Simulation summary

Task: estimate the r²SCAN result for rhombohedral CrMn₄Co₁₀Ga₅ in R3̄m.
Answer: cell volume per atom 11.5 Å³/atom